DFT results

Task: estimate the DFT-PBEsol result for Mg3BeSe2Te2 (R3m, No. 160).
Answer: mean electron mass 0.19 m_e